formula	symmetry	system	method	remark	result
single Au adatom on Ag(111) with both in-plane lattice constants reduced by 1.5%	-	-	transition-state theory on PBEsol with r2SCAN+rVV10's prefactor	not checked against measurements; only a scale, as the barrier is under 3 kT	k<sub>hop</sub> per path along the easiest direction (T = 100 °C) 9.8e+10 s⁻¹; k<sub>hop</sub> per path along the easiest direction (T = 250 °C) 2e+11 s⁻¹; k<sub>hop</sub> per path along the easiest direction (T = 400 °C) 2.9e+11 s⁻¹
amorphous InGaZnO<sub>4</sub> generated with a cooling rate of 3 K/ps	-	O atom (neighbours Ga at 1.79 Å (which has 4 O), Zn at 1.90 Å (4 O), In at 2.15 Å (6 O)), undefected host, quenched structure no. 5, broadening width 1 eV, energies corrected to reproduce the experimental peak in ZnO	r2SCAN with half a core hole	such values missed their lab check; a learned potential made the glass	O K-edge absorption threshold (taken at a cross-section of 0.25 Mb) 532.31 eV; O K-edge absorption centroid position in the 528–548 eV window 538.67 eV; O K-edge NEXAFS peak position (1st of 2) 534.7 eV; O K-edge absorption peak energy (2nd of 2 peaks) 537.2 eV
amorphous indium gallium oxide with an atomic In:Ga ratio of 1:5	-	Ga atom (bonded to 5 O; 3.08 Å from the defect) at interstitial H (charge -1; as H on metal; nearest metals Ga at 1.6 Å, Ga at 1.7 Å, Ga at 2.7 Å, Ga at 3.1 Å and Ga at 3.1 Å)	LAK on r2SCAN geometries	such values missed their lab check; a learned potential made the glass; usually not the lowest form at this charge	⁷¹Ga quadrupole coupling C_Q (eQV_zz/h) -5.7 MHz
In-site-doped InSb (F-43m) with 4.5×10²⁰ Y atoms per cm³ (3.12% of that sublattice)	-	r2SCAN+rVV10-optimized lattice of the undoped material, ordered uncharged dopants	r2SCAN	not checked against measurements	mean linear strain ε<sub>lin</sub> if the fixed-cell constraint were released 0.220 %; linear lattice dilation per unit dopant density 4.87 Å3; theoretical shift in band-gap energy when only the dopants' lattice strain is included -0.040 eV
monoclinic ZrO2	P21/c	C on O's site next to Mg on Zr's site, in its lowest form at each charge	r2SCAN	its two charges lie on unlike sites or axes; not checked against measurements	(4+/2+) transition level above the valence band 1.77 eV; pressure coefficient of the energy separation from the VBM up to the (+4/+2) level -32 meV/GPa; pressure coefficient of E<sub>C</sub> − ε(+4/+2) 32 meV/GPa
amorphous indium zinc oxide with an atomic In:Zn ratio of 5:1	-	In atom (with a share of the trapped electrons; neighbours O at 2.08, 2.08 and 2.15 Å; nearest metal In at 2.97 Å; 2.36 Å from the defect) at an O vacancy holding one H (charge -1; as H on metal; the missing O was bonded to 4 In; nearest metals In at 1.7 Å, In at 2.4 Å, In at 2.4 Å, In at 2.8 Å and Zn at 3.4 Å)	HSE06 on r2SCAN geometries	such values missed their lab check, which had only other elements; a learned potential made the glass; metals trap two of the electrons, and in HSE06 such forms are almost never as stable as charge +1	¹¹⁵In NQCC (C_Q) 175 MHz; EFG asymmetry parameter η 0.52
rutile TiO2	P42/mnm	Al on Ti's site next to a vacancy of O, charge +1, atom: Al with 5 O at 1.77 to 1.88 Å, part of the defect	r2SCAN ΔSCF	such values missed their lab check, which had only other elements	Al 2p core-level shift with respect to Al_Ti in the -1 charge state -0.13 eV; initial-state component of the Al 2p XPS chemical shift, referenced to aluminum substituting for titanium in the -1 charge state -0.14 eV; core-hole screening contribution to the Al 2p binding-energy shift with respect to substitutional Al_Ti with charge -1 0.01 eV
Ti on Ga's site with added H near the interface of amorphous Al2O3 on β-Ga2O3(-201)	-	2.3 Å inside β-phase Ga<sub>2</sub>O<sub>3</sub> from interface #1	HSE06	one site in one model; its depth differs with its charge; this method missed its lab check	isotropic HFCC (47Ti) of the atom with the largest spin population, charge state -1 27.6 MHz
P_Si + H near the 4H-SiC/SiO<sub>2</sub> interface (polar faces)	-	3.2 Å from the SiO<sub>2</sub>/4H-SiC(0001) Si-face interface (interface 1), on the 4H-SiC side	HISS	one site in one model; not checked against measurements	energy change on passivation with the atomic chemical potential set by H<sub>2</sub> molecules and the Fermi level at the center of the 4H-SiC bandgap (negative if energy is released) 2.17 eV
bare (0001)-oriented cobalt surface	-	surface Co atom (bonded to 9 Co, and to C of the adsorbate; 0.1 Å above the adsorbate-free surface's top heavy atom; one of 5 alike) beside the adsorbed product of the step ZnEt* → Zn* + Et* (earlier: ZnEt2 dissociates at its bond to Et), adsorption density 1.19 nm⁻²	RPBE ΔSCF on r2SCAN+rVV10 geometries	its lab check passed, but had no case like this; its calibration, in a metal, may not carry over; the product may have lower forms; about the mean of a spin-split line	Co 2p3/2 core-level binding energy (CLBE, Fermi-level reference, aligned to one measured peak) 778.14 eV
Hf	P6<sub>3</sub>/mmc, hexagonal	Mn<sub>i</sub> center	RPBE on r2SCAN geometries	not checked against measurements	heat of solution of Mn from bulk manganese 1.89 eV
a-InGaZnO (In:Ga:Zn = 5:1:3)	-	Zn atom (bonded to 4 O; 3.01 Å from the defect) at interstitial H (charge -1; as a hydroxyl; nearest metals Zn at 2.3 Å, In at 2.6 Å, Ga at 2.8 Å, In at 2.9 Å and Zn at 3.0 Å)	LAK on r2SCAN geometries	such values missed their lab check; a learned potential made the glass; it may ionize in a larger cell; metals trap two of the electrons, and in HSE06 such forms are almost never as stable as charge +1	⁶⁷Zn quadrupolar coupling constant C_Q -20.3 MHz
unsupported (0001) film of hexagonal (P-3m1) La<sub>2</sub>O<sub>3</sub>, 6 cation layers thick	-	indexed on a 3.9 × 3.9 × 6.1 Å cell, 2×2 cell, bare, doped with 1 Si for La and 1 N for O per 53 Å² cell, dopants in the outermost cation layer	r2SCAN+rVV10	not checked against measurements; includes a lasting rearrangement of the host	min. Si–N dist. 1.73 Å; mean change in the vectors of bonds distant from the dopant sites 0.03 Å
(101)-oriented α-cristobalite SiO<sub>2</sub> with 4.9 single surface silanol groups per square nanometer	-	etch step (*CH2)SiF(CH3)2 + H2O(g) → *CH3 + SiF(CH3)2(OH)(g) (H2O breaking the last Si-C back bond), 1.63 nm² surface cell	HSE06-D3(BJ)//r2SCAN+rVV10 with a CCSD(T) cluster correction	not checked against measurements	adsorption energy of the pre-reaction complex (negative if exothermic) -0.63 eV; E(separated products) − E(separated reactants) -0.55 eV; ΔE<sub>rxn</sub> from isolated reactants to adsorbed products (before desorption) -1.21 eV; E<sub>des</sub> of the gaseous product 0.65 eV
interstitial O near the interface of Si2N2O on Si(001)	-	8.2 Å into the Si from interface 1, bonded to 2 Si at charge 0	TASK	one site in one model; shallow levels aren't counted	thermodynamically stable charge state across the entire band gap of Si 0.00 e
chlorine-on-oxygen substitutional defect in amorphous indium-gallium-zinc oxide (In:Ga:Zn molar ratio of 1:3:2)	-	on a threefold-coordinated O site with Ga (1.82, 1.88 Å) and Zn (1.94 Å) neighbors in the pristine host	r2SCAN	a learned potential made the glass; not checked against measurements; one site in one model	Fermi level, counted upwards from the conduction band minimum, at which the ion takes two electrons and parts into a neutral O vacancy and a distant ion (charge +1) 0.33 eV